r2SCAN run on Ni3Pt2B2 (space group C2/m) finished: elastic constant (C11) = 367 GPa, elastic constant (C12) = 255 GPa, elastic constant (C13) = 197 GPa, elastic constant (C22) = 312 GPa, elastic constant (C23) = 226 GPa, elastic constant (C33) = 273 GPa
r2SCAN run on CaAuGa2Al (space group Imm2) finished: elastic constant (C11) = 132 GPa, elastic constant (C12) = 28.0 GPa, elastic constant (C13) = 66.2 GPa, elastic constant (C22) = 126 GPa, elastic constant (C23) = 69.1 GPa, elastic constant (C33) = 135 GPa
r2SCAN run on Sc4Hf3ZrN8 (space group R-3m) finished: elastic constant (C11) = 486 GPa, elastic constant (C12) = 116 GPa, elastic constant (C13) = 126 GPa, elastic constant (C33) = 467 GPa, elastic constant (C44) = 185 GPa, elastic constant (C14) = -9.8 GPa
r2SCAN run on K4GeO3(NH2)2 (space group P21/c) finished: elastic constant (C44) = 9.3 GPa, elastic constant (C55) = 18.8 GPa, elastic constant (C66) = 11.2 GPa, elastic constant (C15) = 1.3 GPa, elastic constant (C25) = 0.0 GPa, elastic constant (C35) = -1.1 GPa